PBEsol+DMFT predicts that the cobalt titanium oxide CoTiO₃ (Pnma) has a highest long-lived on-site d-electron moment in the paramagnetic (PM) phase of 2.863 μB and a highest instantaneous on-site magnetic moment of the d electrons of 2.889 μB. HSE06 gives O₈SSeTe₂ (Cm) (-1.6% uniaxial strain parallel to [100]) an a-axis length of 12.94 Å, a length of lattice vector b of 6.641 Å, a c of 4.517 Å, a mass density of 4.446 g/cm3, an average nearest-neighbor distance of 1.703 Å and a shortest O–X distance (X in the first shell) of 1.504 Å.